{"compound": "Ag5Ge2O6", "space_group": "P-31m", "system": "neutral germanium-on-silver antisite (10-fold site), 39-atom supercell, elemental reference states", "method": "r²SCAN", "formation energy [eV]": -0.21}